DFT results

Calculations on monoclinic VOF in P2_1/c with r²SCAN+U yield a V 3d orbital occupancy per atom of 3.0, a band center ε_3d − E_VBM of occupied V states of -2.15 eV, an O 2p orbital occupancy per atom of 5.0, a band center ε_2p − E_VBM of occupied O states of -4.01 eV, a F 2p orbital occupancy per atom of 5.6 and a band center ε_2p − E_VBM of occupied F states of -5.95 eV.
With r²SCAN, we obtain for tetragonal Rh2MnTa in I4/mmm a Ta 5d orbital occupancy per atom of 3.8, an occupied Ta 5d band center relative to the Fermi level of -3.34 eV, a Mn 3d orbital occupancy per atom of 5.4, an occupied Mn 3d band center relative to the Fermi level of -3.31 eV, a Rh 4d orbital occupancy per atom of 8.3 and an occupied Rh 4d band center relative to the Fermi level of -3.33 eV.
With r²SCAN+rVV10, we obtain for rhombohedral Tl2GeTeO6 in R3 a Tl 6s orbital occupancy per atom of 1.7, a band center ε_6s − E_VBM of occupied Tl states of -3.42 eV, a Tl 6p orbital occupancy per atom of 0.7, a band center ε_6p − E_VBM of occupied Tl states of -3.34 eV, a Ge 4s orbital occupancy per atom of 0.6 and a band center ε_4s − E_VBM of occupied Ge states of -8.69 eV.
Calculations on monoclinic AuSbO3 in C2/m with r²SCAN yield an O 2p orbital occupancy per atom of 5.0 and an occupied O 2p band center relative to the Fermi level of -5.10 eV.
With r²SCAN, we obtain for epsilon-SnAg3 in Pmmn an Ag 4d orbital occupancy per atom of 9.8, an occupied Ag 4d band center relative to the Fermi level of -5.07 eV, a Sn 5s orbital occupancy per atom of 1.7, an occupied Sn 5s band center relative to the Fermi level of -7.46 eV, a Sn 5p orbital occupancy per atom of 3.2 and an occupied Sn 5p band center relative to the Fermi level of -3.29 eV.
With r²SCAN, we obtain for orthorhombic InPd2Y2 in Immm an Y 4d orbital occupancy per atom of 1.9, an occupied Y 4d band center relative to the Fermi level of -2.28 eV, a Pd 4d orbital occupancy per atom of 9.3, an occupied Pd 4d band center relative to the Fermi level of -3.43 eV, an In 5s orbital occupancy per atom of 1.2 and an occupied In 5s band center relative to the Fermi level of -6.07 eV.
With r²SCAN+rVV10, we obtain for monoclinic Nb5S8 in C2/m a Nb 4d orbital occupancy per atom of 4.2, an occupied Nb 4d band center relative to the Fermi level of -3.08 eV, a S 3p orbital occupancy per atom of 4.4 and an occupied S 3p band center relative to the Fermi level of -3.86 eV.
Calculations on CsK2Au3As2 in R-3m with r²SCAN+rVV10 yield an As 4s orbital occupancy per atom of 1.7, a band center ε_4s − E_VBM of occupied As states of -10.24 eV, an As 4p orbital occupancy per atom of 4.2 and a band center ε_4p − E_VBM of occupied As states of -2.04 eV.
With r²SCAN+rVV10, we obtain for orthorhombic BiRb4H in Cmcm a H 1s orbital occupancy per atom of 1.6 and a band center ε_1s − E_VBM of occupied H states of -2.56 eV.
Calculations on orthorhombic SnZn2O4 in Cmmm with r²SCAN yield a Zn 3d orbital occupancy per atom of 9.9, a band center ε_3d − E_VBM of occupied Zn states of -4.62 eV, a Sn 5s orbital occupancy per atom of 0.6, a band center ε_5s − E_VBM of occupied Sn states of -6.90 eV, a Sn 5p orbital occupancy per atom of 0.9 and a band center ε_5p − E_VBM of occupied Sn states of -4.43 eV.
Calculations on tetragonal ZnRuY2 in P4/mmm with r²SCAN yield an Y 4d orbital occupancy per atom of 2.3, an occupied Y 4d band center relative to the Fermi level of -1.83 eV, a Ru 4d orbital occupancy per atom of 7.5, an occupied Ru 4d band center relative to the Fermi level of -1.60 eV, a Zn 3d orbital occupancy per atom of 9.9 and an occupied Zn 3d band center relative to the Fermi level of -7.38 eV.
Calculations on trigonal Ta4Ca5O15 in P-3m1 with r²SCAN yield a Ta 5d orbital occupancy per atom of 2.4, a band center ε_5d − E_VBM of occupied Ta states of -3.85 eV, an O 2p orbital occupancy per atom of 5.1 and a band center ε_2p − E_VBM of occupied O states of -2.33 eV.
Calculations on triclinic ZnTlI3 in P1 with r²SCAN+rVV10 yield a Tl 6s orbital occupancy per atom of 2.0, a band center ε_6s − E_VBM of occupied Tl states of -3.98 eV, a Tl 6p orbital occupancy per atom of 0.9, a Zn 3d orbital occupancy per atom of 10, a band center ε_3d − E_VBM of occupied Zn states of -6.25 eV and an I 5p orbital occupancy per atom of 5.4.
With r²SCAN, we obtain for hexagonal SnZr5Sb3 in P6_3/mcm a Sb 5s orbital occupancy per atom of 1.5, an occupied Sb 5s band center relative to the Fermi level of -10.49 eV, a Sb 5p orbital occupancy per atom of 3.5 and an occupied Sb 5p band center relative to the Fermi level of -3.93 eV.
Calculations on tetragonal GaCuY2 in P4/mmm with r²SCAN yield an Y 4d orbital occupancy per atom of 2.1, an occupied Y 4d band center relative to the Fermi level of -2.06 eV, a Cu 3d orbital occupancy per atom of 9.7, an occupied Cu 3d band center relative to the Fermi level of -3.01 eV, a Ga 4s orbital occupancy per atom of 1.2 and an occupied Ga 4s band center relative to the Fermi level of -6.46 eV.
Calculations on monoclinic PuAcNa2Te4 in P2/m with r²SCAN+rVV10 yield a Te 5s orbital occupancy per atom of 1.7, a band center ε_5s − E_VBM of occupied Te states of -10.29 eV, a Te 5p orbital occupancy per atom of 4.7 and a band center ε_5p − E_VBM of occupied Te states of -1.90 eV.
With r²SCAN, we obtain for monoclinic Pd2Ni2TiZr2As4 in Pm a Zr 4d orbital occupancy per atom of 3.1, an occupied Zr 4d band center relative to the Fermi level of -3.01 eV, a Ti 3d orbital occupancy per atom of 2.9, an occupied Ti 3d band center relative to the Fermi level of -2.16 eV, a Ni 3d orbital occupancy per atom of 8.9 and an occupied Ni 3d band center relative to the Fermi level of -2.21 eV.
With r²SCAN, we obtain for monoclinic Pd4Fe3 in C2/m a Fe 3d orbital occupancy per atom of 6.5, an occupied Fe 3d band center relative to the Fermi level of -3.29 eV, a Pd 4d orbital occupancy per atom of 9.3 and an occupied Pd 4d band center relative to the Fermi level of -3.17 eV.
With r²SCAN, we obtain for monoclinic CuK2H2F8 in P2_1/c a F 2p orbital occupancy per atom of 5.6 and a band center ε_2p − E_VBM of occupied F states of -1.88 eV.
Calculations on orthorhombic Ga5AuMg6 in Cmmm with r²SCAN yield an Au 5d orbital occupancy per atom of 9.8, an occupied Au 5d band center relative to the Fermi level of -5.26 eV, a Ga 4s orbital occupancy per atom of 1.6, an occupied Ga 4s band center relative to the Fermi level of -6.02 eV, a Ga 4p orbital occupancy per atom of 2.9 and an occupied Ga 4p band center relative to the Fermi level of -3.07 eV.
With r²SCAN, we obtain for AuGaGe in P63mc a Ge 4s orbital occupancy per atom of 1.4, an occupied Ge 4s band center relative to the Fermi level of -9.17 eV, a Ge 4p orbital occupancy per atom of 2.8 and an occupied Ge 4p band center relative to the Fermi level of -4.07 eV.
With r²SCAN, we obtain for orthorhombic MoTaCsO6 in Imma a Cs 5p orbital occupancy per atom of 6.0, a band center ε_5p − E_VBM of occupied Cs states of -6.20 eV, a Ta 5d orbital occupancy per atom of 2.3, a band center ε_5d − E_VBM of occupied Ta states of -3.31 eV, a Mo 4d orbital occupancy per atom of 3.3 and a band center ε_4d − E_VBM of occupied Mo states of -4.11 eV.
Calculations on tetragonal Pd9Zr2Sb in P4/mmm with r²SCAN yield a Sb 5p orbital occupancy per atom of 3.2 and an occupied Sb 5p band center relative to the Fermi level of -4.60 eV.
With r²SCAN, we obtain for tetragonal AgMg4Sr5 in P4/mmm an Ag 4d orbital occupancy per atom of 9.9 and an occupied Ag 4d band center relative to the Fermi level of -4.71 eV.